| crystal | space group | case | theory | result |
|---|---|---|---|---|
| Al1 As2 Ga3 P2 | Fmm2 | applied [010]–[001] shear of +5.4% | r²SCAN | lowest zone-center optical phonon frequency (negative if imaginary) 98.44 cm^-1; one-third of the trace of the high-frequency dielectric tensor 9.684; orientationally averaged refractive index in the long-wavelength limit 3.112 |
| Hf2RhGa | P4/mmm | - | r²SCAN | average volume per atom 18 Å³ per atom |
| As1 Ga8 N7 | P3m1 | - | PBEsol | average volume per atom 13 Å³ per atom |
| Ag5 Ga1 Zr1 | P4/mmm | - | SCAN+rVV10 | formation enthalpy 0.1 eV/atom |